{"compound": "adsorbed AlCl on Al/Sc-terminated Al3Sc(111)", "method": "rev-vdW-DF2", "remark": "this method missed its lab check", "adsorption energy (negative if bound) [eV]": -2.00, "formation energy (against Al(s), HCl(g) and H2(g)) [eV]": -1.61}
{"compound": "the reaction cyclo[C(C(CH2)(CH3))CHCHC(CH3)CHCH]* → cyclo[C(C(CH)(CH3))CHCHC(CH3)CHCH]* + H* on Ru(0001)", "method": "harmonic transition-state theory on rev-vdW-DF2", "remark": "this method missed its lab check on barriers", "log10 of the forward rate constant in s⁻¹ (200 °C)": 9.6, "log10 of the forward rate constant in s⁻¹ (300 °C)": 10.2, "log10 of the forward rate constant in s⁻¹ (400 °C)": 10.7, "log10 of the backward rate constant in s⁻¹ (300 °C, per site at unit coverages)": 7.3, "log10 of the reaction probability per collision from the gas (300 °C)": 0.0}
{"compound": "low quartz (SiO2)", "system": "nearest-neighbor Ge_Si–P_Si pair, q = +1, point group C1", "method": "HSE06 at r2SCAN's lattice", "mean distance from P to 4 O neighbours (for the defect's P) [Å]": 1.529}
{"compound": "HF-mediated Si–N bond cleavage in the SiF3-NH2 cluster model of SiN_x in water", "system": "associative attack at 1 molar etchant, with 3 more water molecules included explicitly", "method": "PBE0-D3(BJ)/SMD//B3LYP-D4", "remark": "this method missed its lab check; the change with temperature is unreliable; ωB97M-V's Si-N barriers are far below those from measured etch rates", "log10 of the Eyring rate per bond in s⁻¹ (80 °C, 1 mol/L of etchant)": 2.3}